| formula | space group | case | theory | remark | magnetization M [Bohr magnetons per atom] |
|---|---|---|---|---|---|
| Pu2Ir3Rh3B4 | No. 191 | 1/1 superlattice | DFT-PBEsol | doubtful: differences from other cells or methods may come from unequal k-meshes, smearings or other settings | 0.87 |